Computed values

## C3 Cr1 Y3(001) slab (No. 63)
r2SCAN+rVV10 results
surface energy σ: 1.47 J/m²

## HfTaAlC (P-6m2)
DFT (LDA) results
calculated density: 11.24 g/cc
density of states at the Fermi level: 0.32 per eV per atom

## Ga1 N1 Sr2(001) slab (No. 62)
DFT (r2SCAN) results
electron work function: 2.19 eV

## Al2 As3 Ga1 (No. 9)
hybrid DFT (HSE06) results
magnetic moment per atom: 0.00 μ_B/atom

## Cl2 Cs1 F1 (No. 160)
r2SCAN+rVV10 results
magnetic moment per atom: 0.00 μ_B/atom

## K2 N2 O5 (No. 2)
DFT (r2SCAN) results
atomic volume: 17.1 Å³/atom

## Al1 Ga1 Mg1 S4 (No. 82)
DFT (r2SCAN) results
compression modulus: 45 GPa

## K3Mo2Cl9 (P63/m), (10-10) surface
the study of adsorption in HSE06 (starting from r2SCAN's structures) results
adsorption energy E$_{ads}$ of CO calculated with the HSE06 hybrid functional: -0.12 eV

## Ba6Ni5O15 (R32)
DFT (r2SCAN) results
calculated density: 6.22 g/cc
energy relative to competing phases: 11 meV/atom
E$_{coh}$: 5.03 eV per atom

## Rh4GaGe3 (R3), (2-1-13) surface
DFT (r2SCAN) results
surface energy σ: 1.41 J/m²

## Tm3Mg2Al (P4/mmm), (103) surface
DFT (r2SCAN) results
surface energy σ: 1.12 J/m²

## Al1 N2 Ti1 (No. 166)
DFT (r2SCAN) results
atomic volume: 8.9 Å³/atom

## Hg1 Se3 Zn2 (No. 9)
G0W0@r2SCAN results
calculated QP gap at the G0W0 level: 1.54 eV

## perovskite CaTcO$_3$, neutral oxygen monovacancy (VO), O-rich growth conditions
DFT (r2SCAN) results
defect formation enthalpy ΔH$_f$: 4.86 eV

## Cd2OTe (I-42d)
DFT (r2SCAN) results
compression modulus: 66 GPa

## Cd1 Hg1 S1 Te1 (No. 160)
r2SCAN+rVV10 results
calculated density: 6.60 g/cc
energy relative to competing phases: 85 meV/atom
E$_{coh}$: 2.30 eV per atom

## Ba15PbCu32O32 (I-4m2)
hybrid DFT (HSE06) results
ΔH$_f$: -1.37 eV per atom

## Cu1 Ge2 Zr2(001) slab (No. 12)
DFT (r2SCAN) results
surface energy σ: 1.55 J/m²

## monoclinic hafnia
DFT (r2SCAN) results
hole polaron level above the VBM: 1.34 eV
self-trapping energy for holes: 0.40 eV

## HfNbN2 (P4/mmm), (001) surface
r2SCAN+rVV10 results
surface energy σ: 1.82 J/m²

## Ba1 O24 P6 Ti4 (No. 148), antimony substituting for titanium (SbTi)
the study of a defect (r2SCAN, against HSE06's band edges, with one trapped carrier's self-interaction removed) results
formation energy of the defect with the Fermi level at mid-gap, under growth conditions that favour it: -0.60 eV

## Hg1 I2 O2 Pb2 (No. 12)
DD-r2SCANH with spin-orbit coupling results
calculated band gap E$_g$: 2.62 eV

## Bi2 O6 S1 (No. 15), lithium in an interstitial position (Li$_{\mathrm{i}}$)
the study of a defect (r2SCAN, against HSE06's band edges) results
formation energy of the defect with the Fermi level at mid-gap, under growth conditions that favour it: 1.17 eV
interstitial formation energy at mid-gap (elemental reference): -1.56 eV

## Ag1 Ca1 Cu4(010) slab (No. 65)
DFT (r2SCAN) results
surface energy σ: 1.10 J/m²